Calculated properties

- Ba2AlSbO6 (Fm-3m): PBE0@PBE calculated band gap E$_{g}$ 4.0 eV
- half-Heusler TiPtGe (F-43m), +1.5% uniaxial strain along [110]: r²SCAN calculated band gap E$_{g}$ 1.0 eV
- Pt2Ni3Al5 (P2/m), -2.4% uniaxial strain along [001]: r²SCAN calculated band gap E$_{g}$ 0.0 eV
- AsSb$_{3}$S$_{3}$Te$_{3}$ (Pm): GW (G₀W₀@r²SCAN) calculated band gap E$_{g}$ 0.4 eV
- CdZn3SeTe3 (Amm2): HSE06 calculated band gap E$_{g}$ 1.2 eV
- CuHgScTe3 (Cm): PBEsol calculated band gap E$_{g}$ 0.7 eV
- GaNbO4 (Cmmm): HSE06 calculated band gap E$_{g}$ 3.2 eV
- Hf$_{3}$RhCo$_{2}$Al$_{3}$ (P$\bar{6}$2m): HSE06 (remark: doubtful: it relaxed to a cell whose proportions differ from the given one's by over 8%) calculated band gap E$_{g}$ 0.0 eV